Simulation summary

## Y<sub>2</sub>PtZn<sub>3</sub> (#25)
GGA-PBEsol results
electronic density of states near the Fermi level (within about 0.4 eV): 0.635 states/eV per atom

## Fe<sub>9</sub>PtNi<sub>2</sub> (#123), Al replacing Fe (Al<sub>Fe</sub>) (next to 8 Fe), 1 of 18 replaced
r²SCAN results
electronic density of states near the Fermi level (within about 0.4 eV): 0.793 states/eV per atom
spin polarization near the Fermi level: -63.82 %
highest spin moment of any atom: 3.007 μ_B

## Ca<sub>2</sub>InBi<sub>5</sub> (#139)
GAM results
electronic density of states near the Fermi level (within about 0.4 eV): 0.510 states/eV per atom

## Hf<sub>2</sub>ZrC<sub>3</sub> (#164)
GGA-PBEsol results
electronic density of states near the Fermi level (within about 0.4 eV): 0.153 states/eV per atom